| compound | space group | functional | lattice parameter along the a axis [Å] | lattice parameter c [Å] |
|---|---|---|---|---|
| ScNi2Al3 | #194 | DFT-r2SCAN | 4.037 | 12.51 |